PBEsol + Kubo-Greenwood gives randomly distributed substitutional S on Mo sites in Mo (space group Im3̄m) (3.0 defects per 100 lattice sites, static lattice, directionally averaged) an electrical resistivity in the T → 0 limit of 27.0 micro-ohm cm and a residual resistivity per unit defect concentration of 9.0 μΩ cm per % of sites. r²SCAN + Kubo-Greenwood on PBEsol geometries gives randomly distributed substitutional Cu on Ru sites in Ru (space group P6₃/mmc) (12.0 defects per 100 lattice sites, static lattice, directionally averaged) an electrical resistivity in the T → 0 limit of 48.5 micro-ohm cm and a residual resistivity per unit defect concentration of 4.0 μΩ cm per % of sites. r²SCAN + Kubo-Greenwood on PBEsol geometries predicts that randomly placed S atoms on Ir sites in Ir (space group Fm-3m) (12.0 per 100 lattice sites, atoms at rest, averaged over directions) (remark: many defects may have changed form on relaxing; not fully relaxed) has an electrical resistivity in the T → 0 limit of 56.3 micro-ohm cm and a residual resistivity per unit defect concentration of 4.7 μΩ cm per % of sites.